With HSE06, we obtain for a vacancy on a Si site near the interface of pseudomorphic Si on Si$_{0.75}$Ge$_{0.25}$(001) (in Si$_{0.75}$Ge$_{0.25}$, 2.1 Å from interface 1, bonded to 4 Si atoms) (remark: one site in one model; a nearby site is lower; a lower state of another sort isn't counted; this method missed its lab check) a vertical level above valence band of Si0.75Ge0.25 (charge +1 to 0) of 0.14 eV, a relaxation energy after the vertical transition (charge +1 to 0) of 0.11 eV, a vertical level above valence band of Si0.75Ge0.25 (charge 0 to +1) of -0.27 eV, a relaxation energy after the vertical transition (charge 0 to +1) of 0.30 eV and a mass-weighted displacement ΔQ between the charge states (+1/0) of 5.4 amu^½ Å.